1. reaction of an adsorbed hydrogen atom with TiBr2* to produce surface-bound TiBr and HBr species on the Si-terminated C49-TiSi2(021) facet (unit cell with a < c < b): RPBE//rev-vdW-DF2 activation barrier from the separately adsorbed reactants 1.32 eV
2. reaction Rh(EtCp)(cod)* + O* → Rh(cyclo[CCH2CH2CHCHCH2CH2CH])(EtCp)* + OH* on Rh(211), cod: 1,5-cyclooctadiene: optB88-vdW//rev-vdW-DF2 (remark: the same calculation in rev-vdW-DF2 missed its lab check; the barrier may be far too high, as the path may not begin at the reactant's lowest pose) activation barrier from the separately adsorbed reactants 0.96 eV
3. the reaction SiCl* + H* → HCl* + Si* on Si-terminated NbSi2(10-12): RPBE//rev-vdW-DF2 activation barrier from the separately adsorbed reactants 1.84 eV
4. the reaction CH2CHCCH2* + O* → CH2CHCCH* + OH* on Mo(110): optB88-vdW//rev-vdW-DF2 (remark: the same calculation in rev-vdW-DF2 missed its lab check; a lower path, on which other bonds change too, may exist) activation barrier from the separately adsorbed reactants 1.66 eV
5. surface step H2O* + Cl* → HCl* + OH* on the Al/Rh-terminated (110) face of RhAl: r2SCAN+rVV10//rev-vdW-DF2 (remark: the same calculation in rev-vdW-DF2 missed its lab check) activation barrier from the separately adsorbed reactants 1.13 eV
6. reaction SiN(CH3)2* + H* → HN(CH3)2* + Si* on Si-terminated hexagonal MoSi2(10-11): RPBE//rev-vdW-DF2 (remark: the saddle is only one stage's, and another may be higher; DFT didn't follow the whole path) activation barrier from the separately adsorbed reactants 1.14 eV
7. surface step CuI* + B* → Cu* + BI* on the Cu(111) surface: optB88-vdW//rev-vdW-DF2 (remark: the same calculation in rev-vdW-DF2 missed its lab check; the saddle is only one stage's, and another may be higher; a lower minimum lies just before the saddle; DFT didn't follow the whole path; the top lies below the separated reactants or products) activation barrier from the separately adsorbed reactants -0.15 eV
8. RuH2* + H* → RuH* + H2* step on the (0001) surface of Ru: rev-vdW-DF2 (remark: this method missed its lab check) activation barrier from the separately adsorbed reactants 1.03 eV